Simulation summary

crystal	space group	method	remark	formation energy from the elements [eV atom⁻¹]
Li2CdSTe	P3m1, No. 156	DFT-LDA	doubtful: it includes the strain energy of another functional's geometry	-0.9